Computed values

According to r²SCAN+rVV10, the band of the rock of CH3 bonded to N (mixed with the antisymmetric N-C stretch of CH3 bonded to N; the 2nd highest in wavenumber of 3 such; 8 modes per cell) at the reacting site after the step O-H* + Mo(NMe2)4 → O-Mo(NMe2)3* + HNMe2 on α-cristobalite SiO2(101) surface with 4.9 single silanol groups per nm² (cell area 1.6 nm²) (remark: not checked against measurements; the product may have lower forms) has an infrared intensity (per cell, field normal to the surface) of 47 km/mol.

According to r²SCAN+rVV10, the band of the O-H stretch of hydrogen-bonded OH bonded to In and Zn (one mode per cell) at the reacting site before the step O-H* + AlMe3 → O-AlMe2* + CH4 on amorphous InGaZnO4 surface with 6.9 OH groups per nm² (cell area 1.2 nm²) (remark: not checked against measurements; one small patch, and a learned potential made the glass) has an infrared intensity (per cell, field normal to the surface) of 7.1 km/mol.

According to DFT-PBEsol, the band of the rock of PH2 bonded to Ge (one mode per cell) at the reacting site after the step PH3(g) → PH2* + H* (at two bonded surface atoms (bare Ge and bare Ge)) on Si(110) surface with all other sites capped by H (cell area 1.3 nm²) (remark: not checked against measurements; the product may have lower forms) has an infrared intensity (per cell, field normal to the surface) of 0.0 km/mol.